Compound, Symmetry, Case, Theory, Result
WMo3Cu2Al10, Cmmm, -, vdW-DF3-opt2, electronic density of states near the Fermi level (within about 0.4 eV) 0.194 states/eV per atom
Mg2Zn5Hg3S6Se4, C2, -, PET-OMat-S (machine-learned potential), ΔEf -0.7 eV per atom
ZrNbN2, P63mc, -, DFT-r2SCAN, unit-cell parameter a 3.164 Å; unit-cell edge length c 10.67 Å
BaAuGa2, R-3m, -, PET-OMat-S (machine-learned potential), bulk modulus B0 49 GPa
ScGeO, P4/nmm, "(100) surface, t_film = 5.5 Å", mBEEF, work function φ 3.3 eV
TiNi4P2, P42/mnm, "(001) surface, 5.3 Å film", DFT-r2SCAN, electronic density of states near the Fermi level (within about 0.2 eV) 0.950 states/eV per atom
CuFeSb, -, "(100) slab, ~8 Å thick, outermost Cu replaced by Au", DFT-r2SCAN, net magnetic moment μ 0.9 μB/atom
CaYPd8B2, P-31m, "neutral B antisite on the Pd site (BPd) (13-fold site), 36-atom simulation cell", DFT-r2SCAN, maximum host-atom displacement Δr_max 0.812 Å